DFT results

[GGA-PBEsol] CsRbCd2SbAs in P1: density of states within about 0.4 eV of the Fermi energy = 0.092 states/eV per atom, configurational energy (Imm2 ordering taken as zero) = 0.174 meV per atom